Computed values

perovskite BaTiO3 with 1 Bi for Ba and 1 K for Ba in 8 formula units, lowest arrangement found, stress-free, space group Cm, pseudocubic axes a ≤ b ≤ c, single domain at 0 K and fixed strain / r2SCAN+rVV10 with PBEsol's Born charges and ε∞ (remark: this method missed its lab check; a very soft mode makes the permittivity uncertain along one axis; functionals give different space groups; the cell is polar, so this may be a frozen ferroelectric's response) / static relative permittivity εr (lowest principal value): 19.5 / second-largest eigenvalue of the total (electronic + ionic) dielectric tensor: 472 / ε_static (largest eigenvalue): 520
aluminum (100) surface, bare before adsorption, with 18.9 × 10¹⁴ S atoms/cm² adsorbed, reaction H2S(g) → S(surface) + H2(g), 1.27 nm² cell / r2SCAN+rVV10 (remark: this method missed its lab check; a rebuilt layer, which a real surface needn't reach) / mean ΔE_rxn from zero up to this coverage: -1.88 eV